Computed values

rhombohedral Na2ScGaBr6 [R3] by r2SCAN + SOC → hole-band spin splitting 0.00 meV, spin-splitting coefficient αVB 0.09 eV Å, CB spin splitting 2 meV
monoclinic C14H9ClN2O2 [P2_1] by r2SCAN + SOC → hole-band spin splitting 0.00 meV, CB spin splitting 0.00 meV